Computed values

Within r2SCAN+rVV10, the SrCaSi(100) [Pnma]/TbPO4(110) [I4_1/amd] interface is found to have a work of separation of 0.77 J/m^2, a shortest interatomic distance across the interface of 2.36 Å and an interface dipole potential step ΔV of -0.85 eV. Within HSE06 + spin-orbit coupling, the AlAs/AlAs1−xSbx (x = 0.3125) interface, strained to GaAs0.9375Sb0.0625 (001) is found to have a conduction band step from the first layer to the second layer of -0.016 eV, a valence band step from the second layer to the first layer of -0.600 eV, a computed E_g(first layer) of 1.971 eV and a computed E_g(second layer) of 1.354 eV. the LaRh2/CdSe(0001) metal-semiconductor junction was studied in r2SCAN with HSE06 band edges (remark: this method failed its lab check), where its barrier height Φ_Bn equals -0.37 eV and its barrier height Φ_Bp equals 1.79 eV. P41212 SiO2(001) on Im-3m Ta(100) was studied in r2SCAN+rVV10 (remark: this method missed its lab check), where its high-frequency relative permittivity ε_∞ of the film normal to the interface equals 2.24. Cmcm YGe3(010) on R-3 ZnPtF6(11-20) was studied in r2SCAN+rVV10, where its shortest interatomic distance across the interface equals 2.11 Å and its interface dipole potential step ΔV equals -3.85 eV. the KTaxNb1−xO3 (x = 0.75)/Ba0.5Pb0.5Hf0.75Ti0.25O3 interface, strained to PrScO3 (001) was studied in a dielectric-dependent hybrid + spin-orbit coupling, where its valence band step from the second layer to the first layer equals -0.561 eV, its computed E_g(first layer) equals 3.356 eV and its computed E_g(second layer) equals 3.696 eV. Pm-3m PdCu3(110) on F-43m YPtSb(110) was studied in r2SCAN+rVV10 with HSE06 band edges (remark: this method failed a lab check: a barrier's change between two metals on one substrate), where its barrier height Φ_Bn equals 0.79 eV and its barrier height Φ_Bp equals -0.15 eV. Within r2SCAN+rVV10, Al(001) bonded to MoSi-ended Mo3Si(001) (A15 type) is found to have an equilibrium interface separation d_eq of 2.07 Å. the Co2FeGa(110) [Fm-3m]/Sc2Te3(001) [Fddd] interface was studied in r2SCAN+rVV10, where its shortest interatomic distance across the interface equals 2.54 Å and its interface dipole potential step ΔV equals 0.20 eV. Within r2SCAN meta-GGA, a-HfSiO4 with a crystalline NbScC2 metal gate, with 4.5 O/nm² at the interface (remark: a learned potential made the glass) is found to have a metal work function after separation from the dielectric of 4.610 eV. Within r2SCAN meta-GGA, the Ta2Ni/6H-SiC(0001) metal-semiconductor junction is found to have an interface energy of 1.71 J/m^2. MgS0.375Se0.625/Zn0.3125Cd0.6875Se on InP(001) was studied in HSE06 + spin-orbit coupling, where its conduction band step from the first layer to the second layer equals -1.120 eV, its valence band step from the second layer to the first layer equals -1.009 eV, its computed E_g(first layer) equals 3.686 eV and its computed E_g(second layer) equals 1.556 eV. CdTe/Zn0.3125Cd0.125Mg0.5625Te on CdTe(001) was studied in HSE06 + spin-orbit coupling, where its conduction band step from the first layer to the second layer equals 0.632 eV, its valence band step from the second layer to the first layer equals 0.286 eV, its computed E_g(first layer) equals 1.266 eV and its computed E_g(second layer) equals 2.185 eV. monolayer SnSe2 on W(110) was studied in r2SCAN+rVV10 (remark: the sheet didn't stay whole), where its unrelaxed W_sep equals 6.270 J/m^2, its interfacial separation d_int equals 1.935 Å, its WF of the contact equals 5.024 eV and its vacuum level change (sheet-covered minus bare surface) equals 0.411 eV. Within r2SCAN with HSE06 band edges, the WSi2/Si(110) metal-semiconductor junction, with segregated Ag (remark: this method failed its lab check) is found to have a barrier height Φ_Bn of 0.57 eV and a barrier height Φ_Bp of 0.55 eV. the HfS2(0001) [P-3m1]/ZnS(10-10) [P6_3mc] interface was studied in r2SCAN+rVV10, where its work of separation equals 0.29 J/m^2, its shortest interatomic distance across the interface equals 2.61 Å and its interface dipole potential step ΔV equals -0.66 eV. Within r2SCAN+rVV10 with HSE06 band edges, Pm-3m Ba3SnO(100) on Cmc21 K2Se3(010) (remark: this method failed a lab check: a barrier's change between two metals on one substrate) is found to have a barrier height Φ_Bn of 0.77 eV and a barrier height Φ_Bp of 0.72 eV. Within r2SCAN meta-GGA, the Hf5Sn3/Ga2AsP(110) metal-semiconductor junction is found to have an interface energy of 0.00 J/m^2. Within r2SCAN with HSE06 band edges, the VN/F-terminated diamond(111) metal-semiconductor junction (remark: this method failed its lab check) is found to have a barrier height Φ_Bn of 2.50 eV and a barrier height Φ_Bp of 2.80 eV. a film of a-La0.9Ga0.1O1.5 on GaN was studied in r2SCAN meta-GGA (remark: a learned potential made the glass), where its volumetric mass density of the gate dielectric equals 5.923 g/cm^3 and its electronic dielectric constant of the gate insulator equals 4.072. the PrAlO3(01-12) [R-3c]/CaWO4(001) [I4_1/a] interface was studied in r2SCAN+rVV10, where its shortest interatomic distance across the interface equals 2.22 Å. W in place of Ti at the interface of TiSi(001) on Si(111) (1.95×10¹⁴ per cm²) was studied in HSE06 hybrid DFT (remark: an idealized interface; the same calculation in r2SCAN failed its lab check), where its barrier height for electrons (Φ_B,n) equals 0.22 eV and its hole Schottky barrier height equals 0.93 eV. Within r2SCAN with HSE06 band edges, HfOs on AlGaAs2(001) (remark: this method failed its lab check) is found to have a barrier height Φ_Bn of 0.85 eV and a barrier height Φ_Bp of 0.89 eV. AlInAs2(100) [P-4m2] [zincblende (110)] on BaS3(001) [P-42_1m] was studied in r2SCAN+rVV10 with HSE06 band edges, where its valence band step from the substrate to the film equals 1.42 eV and its conduction band step from the substrate to the film equals 0.36 eV.